Calculations on Be2MgSe3 (No. 9) with optB86b-vdW yield a conduction-band effective mass of 0.38 m0.

Calculations on SnV (No. 191) with r2SCAN yield a ρ0 × λ (∥ c) of 44.97 10⁻¹⁶ Ω m².

Calculations on AuBaSrZn (No. 160) with r2SCAN yield a volume per atom of 37.4 Å³/atom.

Calculations on AlNb (No. 227) (lattice fixed to that of WAl) with AM05 yield a calculated band gap of 0.00 eV.

With rVV10, we obtain for GeIn4STe6 (No. 164) a volume per atom of 30.5 Å³/atom.

Calculations on LiBa2AgAs2 (P-6m2) with PBEsol (remark: doubtful: two programs disagree under PBEsol) yield an average κL at 300 K of 2.146 W/(m·K), a κ_lat ⊥ c at 300 K of 2.457 W/(m·K), a lattice thermal conductivity parallel to c (300 K) of 1.522 W/(m·K) and a direction-averaged lattice contribution to the thermal conductivity at 300 K with every element isotopically pure of 2.156 W/(m·K).

With PBEsol, we obtain for MgHgC4N4S4 (I-4) (remark: doubtful: two programs disagree under PBEsol) a volume per atom of 21.0 Å³/atom.

Calculations on CdMgS4Zn2 (No. 156) with r2SCAN yield a hole effective mass (harmonic mean over directions) of 0.601 m0.